Simulation summary

## low-density amorphous InGaZnO<sub>4</sub> (mass density 4.75 g/cm³) containing an O_i defect, at a site where it rests at charge 0 as a peroxide ion, with O bonded to Ga at 1.94 Å, Zn at 2.21 Å, and O bonded to Ga at 2.05 Å, In at 2.21 Å
HISS results
remark: a learned potential made the glass; not checked against measurements, and a related check on crystals missed; one site in one model; includes a lasting rearrangement of the glass
(2-/0) CTL below the CBM: 1.67 eV
(2-/0) CTL above the VBM: 1.92 eV